According to HSE, the (110) surface of GeSi2 in I41/amd (8.3 Å film, hydrogen-capped) has a slab thickness between the outermost non-H nuclei of 6.862 Å and a d_min (non-H atoms only) of 2.337 Å.
At the HSE level, the (10-10) surface of Ge2Si in P-3m1 (10.3 Å film, hydrogen-capped) shows a slab thickness between the outermost non-H nuclei of 9.146 Å and a d_min (non-H atoms only) of 2.349 Å.
At the r²SCAN level, a (100)-oriented SnGe2 surface in C2/m, no. 12 (9.0 Å film, hydrogen-capped) shows a slab thickness between the outermost non-H nuclei of 7.554 Å and a d_min (non-H atoms only) of 2.430 Å.
According to r²SCAN, a (001)-oriented SnGe3 surface in Cmcm, no. 63 (4.2 Å film, hydrogen-capped) has a slab thickness between the outermost non-H nuclei of 2.078 Å and a d_min (non-H atoms only) of 2.423 Å.
According to r²SCAN, the (010) surface of SnGeSi in Imma (8.4 Å film, hydrogen-capped) has a slab thickness between the outermost non-H nuclei of 6.266 Å and a d_min (non-H atoms only) of 2.435 Å.
At the GGA-PBEsol level, a (110)-oriented elemental silicon-III surface (9.3 Å film, hydrogen-capped) shows a slab thickness between the outermost non-H nuclei of 9.064 Å and a d_min (non-H atoms only) of 2.315 Å.